At the phonons alone in PBEsol, at 300 K level, HfTiB4 (P6/mmm) shows an electron mean free path at 300 K of 42.6 nm. According to phonons alone in PBEsol, at 300 K, LaYBi$_2$ (R-3m, #166) has an electron mean free path at 300 K of 25.4 nm.